{"formula": "ZrHfS4", "sg": "P-3m1", "xc": "r2SCAN+rVV10", "calculated largest energy gap near the Fermi level [eV]": 0.999, "calculated occupied-unoccupied gap [eV]": 0.999}
{"formula": "Sb2SeSTe", "sg": "P2/m", "xc": "PBEsol", "calculated largest energy gap near the Fermi level [eV]": 0.337, "calculated occupied-unoccupied gap [eV]": 0.337}
{"formula": "dimagnesium silicate (Mg2SiO4)", "sg": "P-3m1", "xc": "PBE+D3(BJ)", "calculated largest energy gap near the Fermi level [eV]": 4.714, "calculated occupied-unoccupied gap [eV]": 4.714, "expt.": "Mg2SiO4 (forsterite, Pnma): band gap = 8.7 eV (300 K, normal-incidence specular reflectance)"}
{"formula": "SnGeC2", "sg": "P3m1", "case": "Sb dopant on a Ge site (site 1 of 2), 25% Sb-doped", "xc": "revPBE+D3", "calculated largest energy gap near the Fermi level [eV]": 0.744, "calculated occupied-unoccupied gap [eV]": 0.000}